Formula  Case  Theory  Remark  Calculated ⟨E_IB⟩ − E_V of the lowest majority-spin gap impurity band [eV]  Calculated lower band edge of the lowest impurity band in the majority-spin channel inside the gap, above the valence-band top [eV]  Calculated top of the lowest majority-spin impurity band in the gap above the valence band edge [eV]  Electron filling of the lowest-lying majority-spin impurity band within the bandgap [%]  V weight of the lowest majority-spin impurity band in the band gap [%]  Share on V's neighbours of the lowest majority-spin impurity band in the gap [%]
F-43m 3C-SiC with V impurities filling 3.12% of the C sites (N_V = 1.5×10²¹ cm⁻³)  periodic dopant array, charge state q = 0, cell fixed to the undoped r2SCAN lattice, local symmetry 3m, no SOC  LAK on r2SCAN geometries  not checked against measurements; the valence band edge is ill-defined  0.45  0.27  0.60  100  46  19